Calculated properties

With DFT (PBEsol), we obtain for Al₂SnTe in #122 (remark: doubtful) an average electronic part of the relative permittivity of 13.68 and a zero-frequency electronic refractive index (directional average) of 3.699.
Calculations on a neutral As-on-Ti antisite in a sheet of Ti2SiAsTe2 (24-atom cell) with DFT (PBEsol) (remark: doubtful) yield an electron work function of 4.61 eV.
Calculations on BaPtAuBiSb in #11 with HSE12s+SOC yield a calculated energy band gap of 0.00 eV.
With PBEsol+SOC, we obtain for a (001) film of Y2Sb (about 8 Å thick, with Lu for the outermost Y) a calculated energy band gap of 0.00 eV.
With HISS, we obtain for the (010) surface of Pt5NiGe3 in Amm2 (5.8 Å film) an electronic density of states near the Fermi level (within about 0.2 eV) of 0.270 states/eV per atom.
With DFT (PBEsol), we obtain for a neutral vacancy on the Co sublattice (VCo) in CoNi₂AgAl₄ in #123 (32-atom cell) an electronic density of states near the Fermi level (within about 0.4 eV) of 0.424 states/eV per atom and a largest on-site spin moment of 0.000 Bohr magnetons.
Calculations on Al₅P₂As₂Sb(010) surface in #8 (8.0 Å film) with SCAN yield an electron affinity (EA) of 4.23 eV.
Calculations on a (001) film of In₆GaBi₂ (about 8 Å thick (on the ordered crystal's own axes), with Mg for the outermost In) with r2SCAN meta-GGA yield an electronic density of states near the Fermi level (within about 0.2 eV) of 0.440 states/eV per atom.